First-principles data

r2SCAN+rVV10 gives the reaction O-SiHCl2* + H → O-SiCl2* + H2 (hydrogen abstraction by a radical; following O-H* + SiHCl3 → O-SiHCl2* + HCl; the grafted Si is bonded to one O of the surface) on α-cristobalite SiO₂(101) at a hydroxyl coverage of 4.9 nm⁻² (one OH per silanol Si) (simulation cell of area 1.63 nm²) a H-H distance at the transition state (a bond that the reaction forms) of 1.40 Å, a TS bond length of the scissile Si-H bond of 1.52 Å and a lower bound on the imaginary frequency of the transition state of 235 cm-1.
B3LYP-D4/C-PCM with no outer waters predicts that the water-solvated [Co(HO₂)(O₂)(H₂O)₄] complex (octahedral, quintet, ligand bound by 2 O, protonated at O; ligand, in any protonation state: peroxide) (remark: a ligand is largely a radical, so the oxidation state is only formal) has a minimum bond distance r(Co–O_lig) of 1.953 Å, a longest bond length from Co to the ligand's O of 2.113 Å, a length of the shortest Co–OH₂ bond of 2.140 Å and a max. cobalt–water bond length r(Co–O_w) of 2.196 Å.
RPBE//rev-vdW-DF2 predicts that bromine adatom layer on the silicon-terminated NbSi₂(10-12) surface (A = 1.53 nm²) (remark: not checked against measurements; the surface itself rearranges; at best metastable in rev-vdW-DF2; may be far too high, as forms that rebuild the surface were set aside) has a ΔE_f per adsorbate at 11.1 nm^-2 vs. Br₂(g), mean of -0.68 eV and a ΔE_f per adsorbate at 11.7 nm^-2 vs. Br₂(g), mean of -0.53 eV.
a collision-limit estimate on CCSD(T)//PBE0-D3(BJ) predicts that the gas-phase reaction [ZnMe(OEt)]2 → 2 ZnMe(OEt) (remark: not checked against measurements) has a log10 of the upper limit to the high-pressure-limit rate constant (s⁻¹) at 200 °C of 0.5, a log10 of the upper limit to the high-pressure-limit rate constant (s⁻¹) at 300 °C of 3.8 and a log10 of the upper limit to the high-pressure-limit rate constant (s⁻¹) at 400 °C of 6.1.
HSE06 on r2SCAN geometries predicts that a Zn atom (neighbours O at 1.91 and 1.91 Å; nearest metal Zn at 2.61 Å; 2.23 Å from the defect) with the most spin in its sphere at an O vacancy holding one H (charge 0; as H on metal; the missing O was bonded to 4 Zn; nearest metals Zn at 1.7 Å, Zn at 2.1 Å, Zn at 2.2 Å, Zn at 2.7 Å and Ga at 3.2 Å) in amorphous oxide of Ga and Zn in the atomic ratio 1:5 (remark: not checked against measurements; a learned potential made the glass; it may ionize in a larger cell; the isotropic part lacks core polarization; this form is never the stable one in HSE06) has a contact hyperfine coupling to the Zn-67 nucleus of 561 MHz, a principal value of A(⁶⁷Zn) with the smallest magnitude of 551 MHz, a principal ⁶⁷Zn HFCC (middle in magnitude) of 554 MHz and a zinc-67 principal hyperfine parameter A of largest magnitude of 578 MHz.
ωB97M-V/SMD//B3LYP-D4 gives the intermediate in the aqueous cleavage of the Ge-H bond of GeH(GeH3)F-H (a cluster model of germanium) by water (3 further explicit waters, in pure water, associative path; at this point: adduct) a Ge-H WBO (bond to leaving group) of 0.94, a charge of the central Ge in Knizia's intrinsic atomic orbital scheme of 0.71 e, a leaving H atom charge (IAO) of -0.09 e and a new-bond Ge–O Wiberg index of 0.20.
optB88-vdW//r2SCAN+rVV10 gives the reaction Ru(tmm)(CO)3 → Ru(tmm)(CO)2* + CO (Ru(tmm)(CO)3 = tricarbonyl(trimethylenemethane)ruthenium) at a full inhibitor layer of benzotriazole (bound by benzotriazole + NH2* → C6H4N3* + NH3; 3.4 per nm²), less one molecule per cell, on NH₂/NH-terminated amorphous Si₃N₄ (4.3 NH₂/nm², 4.3 NH/nm²) (supercell area of 1.16 nm²) (remark: not checked against measurements; an unconfirmed saddle; its edge-sharing tetrahedra may be unusually reactive; one patch of a glass that a learned potential made; the slab has a lower form) an apparent activation energy relative to the separated reactants of 0.80 eV, an activation barrier relative to the adsorbed state of 1.74 eV and an increase in TS energy caused by the inhibitor, relative to the uninhibited surface, each at its best site of 0.10 eV.
hybrid DFT (HSE06) gives H interstitial near the Si(111) interface with SiO₂ (Δz = 9.0 Å into Si from interface 2, 2 Si bonded in the +1 state, 1 Si in the -1 state) (remark: one site in one model; this method missed its lab check) a defect effective U parameter centered on charge state 0 of -0.34 eV.
HSE06 ΔSCF gives a Si atom (bonded to 4 Si at 2.36 to 2.37 Å; 6.0 Å into the Si0.5Ge0.5 from the Si0.5Ge0.5/SiO2 interface at the channel's lower face) in a stack of HfO₂/SiO₂ on (001) Si₀.₅Ge₀.₅ coherently strained to silicon (remark: atoms' shifts narrowly missed their lab check; one small model of the interface; the alloy is an ordered stand-in; the frozen core made Si's shifts 12% too large in test molecules) a core-level shift (CLS) of Si 2p from its mean binding energy at interior sites of the Si₀.₅Ge₀.₅ of 0.03 eV.
r2SCAN+rVV10 gives a single Mo adatom at an W-substituted close-packed step of Mo(110), with every second edge atom replaced by W (remark: this method missed its lab check on metal adatoms; the slab's magnetism may be an artefact; the added element's arrangement is assumed) an E_ads(step foot) relative to the gas-phase atom (negative = exothermic) of -5.519 eV.
CCSD(T)//PBE0-D3(BJ) gives the gas-phase reaction AlCl2(OMe) → AlCl2 + OMe (remark: not checked against measurements) a bond dissociation enthalpy (BDE) at 298 K of 476.7 kJ mol⁻¹.
DFT (r2SCAN) predicts that an O atom (bonded to 1 In, 1 Ga and 2 Zn; 2.56 Å from the defect) at an O vacancy (charge 0; the missing O was bonded to 3 In and 1 Zn; nearest metals In at 1.9 Å, In at 2.0 Å, In at 2.4 Å, Zn at 2.7 Å and Ga at 3.6 Å) in a-In–Ga–Zn–O with cation ratio In:Ga:Zn = 4:1:1 (remark: such values missed their lab check; a learned potential made the glass; it may ionize in a larger cell) has a C_Q (e²qQ/h) of ¹⁷O of -3.08 MHz and an electric-field-gradient (EFG) asymmetry η of 0.46.
PBEsol on HSE06 geometries predicts that a missing Al atom next to a Mg dopant on an Al site in sapphire (alumina) (charge -1, spin 1/2, about C1 symmetry, nucleus: Al with 6 O at 1.82 to 2.03 Å, 1.86 Å from the atom with the most spin) (remark: the ground state is unsure) has a ²⁷Al C_Q of -1.40 MHz and a local spin population from Voronoi analysis of -0.003 electrons.
binary-encounter-Bethe (BEB) theory on Hartree-Fock orbitals with an ωB97M-V threshold predicts that gaseous MoMe3 (name: trimethylmolybdenum) (remark: not checked against measurements; Hartree-Fock's electronic state may differ from DFT's) has a total electron impact ionisation cross-section at 50 eV of 14.1 Å², a total electron impact ionisation cross-section at 70 eV of 14.8 Å², a total electron impact ionisation cross-section at 100 eV of 14.2 Å², a total electron impact ionisation cross-section at 200 eV of 11.2 Å², a total electron impact ionisation cross-section at 500 eV of 6.51 Å² and a total electron impact ionisation cross-section at 1000 eV of 3.93 Å².
LAK on r2SCAN geometries gives a Ga atom (bonded to 4 O; 2.91 Å from the defect) at an O vacancy holding one H (charge -1; as H on metal; the missing O was bonded to 1 In, 1 Ga and 2 Zn; nearest metals Ga at 1.5 Å, Zn at 1.9 Å, Zn at 2.6 Å, In at 2.7 Å and Ga at 3.6 Å) in a-In–Ga–Zn–O with cation ratio In:Ga:Zn = 1:3:2 (remark: such values missed their lab check; a learned potential made the glass; it may ionize in a larger cell; metals trap two of the electrons, and in HSE06 such forms are almost never as stable as charge +1) a C_Q(⁷¹Ga) of 15.2 MHz.
ωB97M-V//ωB97X-D3(BJ) predicts that the gas-phase dissociation SnCl(OEt)⁺ → Sn(OEt)⁺ + Cl (remark: not checked against measurements) has a 0 K dissociation energy of 1.37 eV.
TASK on r2SCAN geometries predicts that the F-43m SiGe host with bismuth incorporated at 3.12% of the silicon lattice positions (7.3×10²⁰ cm⁻³) (ordered alloy phase, periodic dopants in the neutral charge state, undoped r2SCAN lattice vectors, spin-orbit effects omitted) (remark: not checked against measurements) has a change in VBM energy due to doping, with the host atom cores as reference of -0.023 eV, a spectral weight P_Km(k) of the valence band edge state of 98 %, a bismuth character of the valence band edge of 2.9 %, a shift of the conduction band minimum on doping, referenced to the host atomic cores of -0.109 eV, a band-unfolding weight of the CBM state of 77 % and an atom-projected weight of Bi at the conduction band edge E_C of 6.4 %.
optB88-vdW//rev-vdW-DF2 gives cyclo[CH(SiH₂)CHCHCHCH](ads) on Si-terminated MoSi₂(10-11) (hexagonal phase) (remark: the same calculation in rev-vdW-DF2 missed its lab check) a formation energy taking SiH₄(g), CH₄(g) and H₂(g) as reference states of 4.44 eV.
LAK on r2SCAN geometries gives a Zn atom (neighbours O at 1.88, 1.96 and 2.00 Å; nearest metal In at 3.02 Å; 2.09 Å from the defect) at an O vacancy (charge +1; the missing O was bonded to 1 In and 2 Zn; nearest metals Zn at 2.1 Å, Zn at 2.2 Å, In at 2.2 Å, Zn at 3.5 Å and In at 5.0 Å) in underdense amorphous InGaZnO₄ of density 5.24 g/cm³ (remark: not checked against measurements; a learned potential made the glass; the isotropic part lacks core polarization; this form is never the stable one in HSE06) a contact hyperfine coupling to the Zn-67 nucleus of 18.6 MHz, a principal value of A(⁶⁷Zn) with the smallest magnitude of 13.6 MHz, a principal ⁶⁷Zn HFCC (middle in magnitude) of 18.4 MHz and a zinc-67 principal hyperfine parameter A of largest magnitude of 23.8 MHz.
ωB97M-V//ωB97X-D3(BJ) predicts that the gas-phase dissociation Sn(allyl)Cl3⁺ (rearranged) → Sn(allyl)Cl2 + Cl⁺ (remark: not checked against measurements) has a 0 K dissociation energy of 7.60 eV.
HSE06 on r2SCAN geometries predicts that an O atom (bonded to 2 In, 1 Ga and 1 Zn; 3.00 Å from the defect) at an O vacancy holding two H (charge +2; as one H on metal and a hydroxyl; the missing O was bonded to 3 In and 1 Ga; nearest metals Ga at 1.8 Å, In at 2.3 Å, In at 2.5 Å, In at 2.5 Å and Ga at 3.6 Å) in amorphous In-Ga-Zn oxide (In:Ga:Zn = 2:1:2) (remark: such values missed their lab check; a learned potential made the glass) has a C_Q (e²qQ/h) of ¹⁷O of 2.61 MHz.
r2SCAN+rVV10 predicts that a polar o-phase (Pca21) HfO₂ (101) film with 8 layers of metal ions and vacuum on both sides (polar along c, each face carrying 2 × 2 F in place of 2 O per 36 Å²) (remark: not checked against measurements; it may have no barrier to the lower form; only metastable) has an average Bader charge per cation in cation layer 1 from the P+ surface of 2.67 e, an average Bader charge per cation in cation layer 2 from the P+ surface of 2.68 e, an average Bader charge per cation in cation layer 3 from the P+ surface of 2.66 e, an average Bader charge per cation in cation layer 4 from the P+ surface of 2.67 e, an average Bader charge per cation in cation layer 5 from the P+ surface of 2.66 e and an average Bader charge per cation in cation layer 6 from the P+ surface of 2.66 e.
binary-encounter-Bethe (BEB) theory on Hartree-Fock orbitals with an ωB97M-V threshold predicts that gaseous SnF2Cl2 (name: dichlorodifluorotin) (remark: not checked against measurements) has an energy of the electron-impact ionisation cross-section maximum of 86 eV.
HSE06 on r2SCAN geometries predicts that a Ga atom (bonded to 6 O at 1.87 to 2.13 Å) in a-In–Ga–Zn–O with cation ratio In:Ga:Zn = 2:1:1 (defect-free, melt-quenched sample 4) (remark: such values missed their lab check; a learned potential made the glass) has a C_Q(⁷¹Ga) of -16.4 MHz.
LC-ωPBE-D3(BJ)/SMD//B3LYP-D4 with no outer waters predicts that the aqueous equilibrium [Ni(H2O)6]²⁺ + C4H4O5²⁻ ⇌ [Ni(C4H4O5)(H2O)5] + H2O (ligand, in any protonation state: L-malate) (remark: the same calculation in ωB97M-V/SMD missed its lab check; the method's mean absolute error on like measurements is 8.8 log units) has a log10 of the stability constant at 25 °C of 11.8.
HSE06 (relaxed in HSE06) gives self-trapped holes (a peroxide at charge +2) in amorphous In-Zn oxide (In:Zn = 1:2) (on atoms within a few Å of an O site at the top of the valence band, originally bonded to Zn at 1.87 Å, Zn at 1.90 Å, Zn at 1.92 Å, Fermi level at the conduction band minimum, against the perfect film) (remark: a learned potential made the glass; not checked against measurements, and a related check on crystals missed; one site in one model) a charged-state formation energy (q = +2) of 2.43 eV and a charged-state formation energy (q = +1) of 1.55 eV.
DFT (r2SCAN) predicts that Ba-doped antipolar orthorhombic Pbca HfO₂ with 3.12% Ba on the cation sites and 1.56% charge-compensating O vacancies on the O sites (in-plane cell vectors of the polar phase's (111) plane scaled by -3% biaxial strain, own orientation of lowest energy, one special quasi-random Hf₃₁BaO₆₃ cell) (remark: not checked against measurements) has a shortest lattice parameter of the pseudocubic cell of 4.964 Å, a pseudocubic lattice parameter b_pc, with a_pc ≤ b_pc ≤ c_pc of 5.048 Å and a long-axis lattice parameter of the pseudocubic cell of 5.196 Å.
r2SCAN-D4//ωB97X-D3(BJ) predicts that the gas-phase ion-pair formation e⁻ + Ti(allyl)Cl3 → Ti(allyl)Cl2⁺ + Cl⁻ + e⁻ (remark: not checked against measurements) has a thermochemical threshold E_th(0 K) of 7.60 eV.
r2SCAN molecular dynamics gives one impact of a neutral 5 eV Cl atom on F-terminated Si(100)-(2×1) (one F per dimer atom) (incident along the normal, on a line that passes 1.31 Å from Si 2.5 Å below the top and 0.63 Å from Si 3.9 Å below the top, slab at 0 K, depths below the host's highest atom, negative above it) (remark: one trajectory, not a mean) a nearest-neighbor distance d_NN of the projectile at 73.8 fs of 2.68 Å, a nearest-neighbor distance d_NN of the projectile at 86.4 fs of 2.36 Å, a nearest-neighbor distance d_NN of the projectile at 97.7 fs of 2.11 Å, a nearest-neighbor distance d_NN of the projectile at 106.5 fs of 2.12 Å, a nearest-neighbor distance d_NN of the projectile at 175.5 fs of 2.47 Å and a nearest-neighbor distance d_NN of the projectile at 229.5 fs of 2.43 Å.
r2SCAN+rVV10 gives isolated Li atom on defective free-standing ML 1T-TiS₂ (one V_S, upper S sublayer) (transition state for permeation through the layer) a height relative to the layer mid-plane (negative below) of -0.42 Å, a Q_B(Li) of 0.83 e, a Hirshfeld magnetic moment of Li of 0.01 Bohr magnetons, a total magnetic moment of 3 Bohr magnetons, a r_min(Li–S) of 2.15 Å and a r_min(Li–Ti) of 2.48 Å.
PBE0-D3(BJ) gives the gas-phase reaction SnHBr3 → SnBr3 + H a bond dissociation enthalpy (BDE) at 298 K of 264.9 kJ mol⁻¹ and a ΔS of reaction at T = 298 K and p = 1 bar of 119 J/(mol K).
r2SCAN-D4//ωB97X-D3(BJ) predicts that dissociative electron capture by gaseous CH₂FCF₃ to give CF₃CHF + H⁻ (parent molecule: 1,1,1,2-tetrafluoroethane) (remark: not checked against measurements) has a thermochemical threshold E_th(0 K) of 3.39 eV.